When an adsorbed layer of CH on Si-terminated NbSi2(10-12) (surface cell area 1.53 nm²) is calculated with rev-vdW-DF2 (remark: the surface itself rearranges; at best metastable in rev-vdW-DF2; a forced packing, past saturation), the Φ(θ = 11.7 nm⁻²) is 4.03 eV and the average Bader charge per adsorbate at a coverage of 11.7 nm⁻² is -1.48 e.

When an O atom (bonded to 2 Ga at 1.80 to 1.83 Å) in amorphous InGaO_x (In/Ga = 1/1) (quenched sample no. 4, free of defects) is calculated with LAK on r2SCAN geometries (remark: such values missed their lab check; a learned potential made the glass), the ¹⁷O quadrupole coupling C_Q (eQV_zz/h) is -5.04 MHz.

We ran optB88-vdW//rev-vdW-DF2 on the reaction NH* + O* → OH* + N* on Si-terminated MnP-type RhSi(011) (axes b < a < c) (remark: the same calculation in rev-vdW-DF2 missed its lab check; a lower minimum lies just before the saddle) and found that its Ea relative to separately adsorbed reactants is 0.06 eV.

When the band of the Si-H stretch of SiH3 bonded to Si (one mode per cell) at the reacting site after the step SiH4(g) → SiH3* + H* (at the two atoms of one dimer (bare Si and bare Si)) on clean Si0.75Ge0.25(001)-2×1 (2.4 nm² cell) is calculated with r2SCAN+rVV10 (remark: the product may have lower forms), the vibrational frequency in the harmonic approximation is 2206 1/cm, the ν_anh (Morse estimate) is 2129 1/cm and the harmonic wavenumber with deuterium substituted for hydrogen is 1592 1/cm.

When a Zn atom (bonded to 4 O; 3.91 Å from the defect) at an O vacancy holding one H (charge +1; as H on metal; the missing O was bonded to 1 In, 1 Ga and 1 Zn; nearest metals In at 1.9 Å, Ga at 2.3 Å, Zn at 2.4 Å, In at 2.8 Å and In at 3.4 Å) in amorphous InGaZnO4 (a-InGaZnO4) is calculated with r2SCAN (remark: not checked against measurements; a learned potential made the glass; without the cell's charged background, about 0.2 eV higher per unit of positive charge; with the core hole its sign may differ), the initial-state contribution to the Zn 1s binding energy shift from the average over Zn atoms in the defect-free film is 0.03 eV and the initial-state Zn 1s core-level binding energy shift relative to the same atom in the defect-free structure is 0.01 eV.

When the reaction Ni(CH2CCH2)* → Ni* + CH2CCH2* on Si-terminated NiSi2(111) is calculated with rev-vdW-DF2 (remark: this method missed its lab check; the saddle has no imaginary mode on a rigid slab), the Ea from the adsorbed reactant is 0.27 eV.

When an ordered monolayer of the aminosilane C12H29NSi (O-H* + R-SiMe2(NMe2) → O-SiMe2R* + HNMe2, R = octyl) on α-quartz SiO2(0001) with a surface concentration of geminal silanols of 9.7 × 10¹⁴ cm⁻² (molecular coverage 2.44 nm⁻², 2 per periodic cell) is calculated with rev-vdW-DF2 (remark: not checked against measurements), the energy change per molecule on reaction of the gas with the uncoated surface (negative if energy is released) is -0.95 eV and the ΔE_rxn per unit area (vs uncoated surface + gas, negative if exothermic) is -2.3 eV/nm².

We ran B2GP-PLYP-D3(BJ)//ωB97X-D3(BJ) on the reaction AsOCl(g) + e⁻ → AsCl(g) + O⁻(g) (remark: not checked against measurements) and found that its reaction threshold energy from thermochemistry at 0 K is 3.82 eV.